{"formula": "corundum (aluminum oxide)", "case": "complex formed by nitrogen substituting for oxygen and calcium substituting for aluminum (NO–CaAl), charge -1, spin 1/2, about C1 symmetry, nucleus: Ca with 5 O at 2.07 to 2.29 Å and 1 N at 2.31 Å, part of the defect, 2.31 Å from the atom with the most spin", "xc": "PBEsol on HSE06 geometries", "remark": "the isotropic part lacks core polarization", "⁴³Ca Fermi contact coupling [MHz]": -13.0, "anisotropic ⁴³Ca hyperfine constant b (A∥ = a + 2b) [MHz]": -4.84}